First-principles data

Calculations on the neutral Rh_{Ir} defect in tetragonal Ir2RhPt [P4/mmm, no. 123] (32-atom cell, from the pure elements) with PBEsol yield a defect formation energy of -0.2 eV.

Calculations on the neutral v_{W} defect in cubic Nb6WAl [Pm-3, no. 200] (32-atom cell, from the pure elements) with PBEsol yield a defect formation energy of 3.2 eV.

With SevenNet-0 (machine-learned potential), we obtain for the neutral Al_{i} defect in rhombohedral AgAl7 [R-3m, no. 166] (32-atom cell, Ag-rich) a defect formation energy of 2.4 eV.

With HSE06, we obtain for the neutral v_{Ti} defect (12-fold site) in orthorhombic Ti3AlB4 [Pmmm, no. 47] (32-atom cell, from the pure elements) (remark: doubtful: it includes the strain energy of another functional's geometry) a defect formation energy of 5.7 eV.

Calculations on the neutral v_{Ti} defect in tetragonal SrTi2Nb2O6 [P4/mmm, no. 123] (44-atom cell, from the pure elements) with PBEsol yield a defect formation energy of 4.9 eV.

With rev-vdW-DF2, we obtain for the neutral v_{Zn} defect (site 4 of 4) in rhombohedral Zn4STe3 [R3m, no. 160] (32-atom cell, from the pure elements) (remark: doubtful: it includes the strain energy of another functional's geometry) a defect formation energy of 1.9 eV.

Calculations on a neutral Se-on-Sn antisite in Pb2SnSeTe2 [P3m1] (24-atom cell, from the pure elements) with PBEsol (remark: doubtful) yield a defect formation energy of 2.0 eV.

Calculations on a neutral S vacancy (site 8 of 8) in ZrWMo2S8 [P3m1] (36-atom cell, from the pure elements) with r2SCAN+SOC (remark: doubtful: it includes the strain energy of another functional's geometry) yield a defect formation energy of 2.4 eV.

With LDA, we obtain for the neutral H_{i} defect in rhombohedral BeCd4SSe4 [R3m, no. 160] (40-atom cell, from the pure elements) (remark: doubtful: it includes the strain energy of another functional's geometry) a defect formation energy of 1.3 eV.

With r²SCAN, we obtain for the neutral Ta_{V} defect in hexagonal Ta4V3 [P6/mmm, no. 191] (28-atom cell, V-rich) a defect formation energy of 0.5 eV.

Calculations on the neutral v_{Al} defect (next to 6 Al, 2 Cu and 4 Ta) in tetragonal Ta2CuAl5 [P4/mmm, no. 123] (32-atom cell, from the pure elements) with PBEsol yield a defect formation energy of 3.0 eV.

With SCAN+rVV10, we obtain for the neutral v_{Sn} defect in tetragonal Ag6SnSb [P4/mmm, no. 123] (32-atom cell, from the pure elements) (remark: doubtful: it includes the strain energy of another functional's geometry) a defect formation energy of 1.2 eV.

With r2SCAN+rVV10, we obtain for the neutral v_{O} defect in tetragonal La2Y2O [P4/mmm, no. 123] (30-atom cell, from the pure elements) a defect formation energy of 6.8 eV.

With SevenNet-0 (machine-learned potential), we obtain for the neutral Nb_{Ta} defect in trigonal TaNb7N4 [P3m1, no. 156] (48-atom cell, from the pure elements) a defect formation energy of 0.1 eV.

Calculations on the neutral v_{Ag} defect in tetragonal Ca2NiAgC [P4/mmm, no. 123] (30-atom cell, from the pure elements) with optPBE-vdW (remark: doubtful: it includes the strain energy of another functional's geometry) yield a defect formation energy of 0.7 eV.

Calculations on the neutral Si_{Al} defect in half-Heusler LiAlSi (48-atom cell, from the pure elements) with PBEsol yield a defect formation energy of 1.0 eV.

Calculations on the neutral Co_{Ir} defect in rhombohedral Sc4IrCo2 [R-3m, no. 166] (28-atom cell, from the pure elements) with LDA (remark: doubtful: it includes the strain energy of another functional's geometry) yield a defect formation energy of 1.5 eV.

Calculations on a neutral Al-on-As antisite in In4AlP3As2 [Imm2] (30-atom cell, from the pure elements) with PET-OMat-S (machine-learned potential) yield a defect formation energy of 2.5 eV.

With r²SCAN, we obtain for a neutral O interstitial in GeC [P2/m] (32-atom cell, Ge-rich) (remark: doubtful: it includes the strain energy of another functional's geometry) a defect formation energy of -2.1 eV.

Calculations on the neutral v_{Ba} defect in cubic BaGd2O4 [Fd-3m, no. 227] (28-atom cell, from the pure elements) with r²SCAN yield a defect formation energy of 8.8 eV.

With r²SCAN, we obtain for a neutral Pt-on-Fe antisite (next to 4 Co and 10 Fe) in Fe9Co2Pt [P4/mmm] (24-atom cell, from the pure elements) a defect formation energy of -0.1 eV.

With BEEF-vdW, we obtain for a neutral Ge vacancy (site 9 of 10) in SnGe10Si [P3m1] (48-atom cell, from the pure elements) (remark: doubtful: it includes the strain energy of another functional's geometry) a defect formation energy of 1.4 eV.

Calculations on the neutral Al_{Ga} defect (site 1 of 2) in rhombohedral In4Ga2AlAs7 [R3m, no. 160] (56-atom cell, from the pure elements) with r2SCAN+D4 yield a defect formation energy of -0.4 eV.

With MACE-MPA-0 (machine-learned potential), we obtain for the neutral v_{Zr} defect (3-fold site) in rhombohedral Zr4CuC2N [R-3m, no. 166] (32-atom cell, from the pure elements) a defect formation energy of 4.1 eV.

With HSE06, we obtain for a neutral Te vacancy (site 2 of 4) in Ge4Sb2Te7 [R-3m] (52-atom cell, from the pure elements) (remark: doubtful: it includes the strain energy of another functional's geometry) a defect formation energy of 1.5 eV.

Calculations on a neutral La vacancy in LaScGa2 [P4/mmm] (32-atom cell, from the pure elements) with vdW-DF (remark: doubtful: it includes the strain energy of another functional's geometry) yield a defect formation energy of 1.0 eV.

With r²SCAN, we obtain for the neutral Mo_{Nb} defect in tetragonal Ti2NbMo5 [I4/mmm, no. 139] (32-atom cell, from the pure elements) a defect formation energy of -0.1 eV.

With SevenNet-0 (machine-learned potential), we obtain for a neutral In-on-Ga antisite (site 1 of 2) in In4Ga2PAs5 [Pm] (24-atom cell, from the pure elements) a defect formation energy of 0.3 eV.

Calculations on the neutral He_{i} defect in monoclinic NaNbS6 [Cc, no. 9] (32-atom cell, from the pure elements) with r²SCAN yield a defect formation energy of 0.3 eV.

With PBEsol, we obtain for the neutral Al_{Pt} defect in tetragonal Sr3Pt4Al4 [I-42m, no. 121] (33-atom cell, from the pure elements) a defect formation energy of 2.1 eV.

Calculations on the neutral v_{Zr} defect in monoclinic Hf2Zr2Co2In5 [P2/m, no. 10] (33-atom cell, from the pure elements) with SevenNet-l3i5 (machine-learned potential) yield a defect formation energy of 2.0 eV.

Calculations on the neutral Ga_{Se} defect in cubic Cr2GaSe4 [Fd-3m, no. 227] (28-atom cell, from the pure elements) with r²SCAN yield a defect formation energy of 2.3 eV.